## titanium silicide (TiSi2) in Fddd, off-center N on the Si site, with a the shortest axis and c the longest
PBEsol + defect scattering theory results
remark: not checked against measurements
direction-averaged residual resistivity per atomic percent in the dilute limit: 28.2 μΩ cm per at.%

## cobalt silicide (CoSi2) in Fm-3m, magnesium at the cobalt position (Mg_Co)
RPBE + defect scattering theory results
remark: not checked against measurements
dρ_0/dc (c → 0): 11.9 μΩ cm per at.%

## cobalt silicide (CoSi) in P2_13, iron at the silicon position (Fe_Si)
r2SCAN + defect scattering theory results
remark: not checked against measurements; only the initial slope, as a whole at.% may add far less; the functionals differ widely
dρ_0/dc (c → 0): 542 μΩ cm per at.%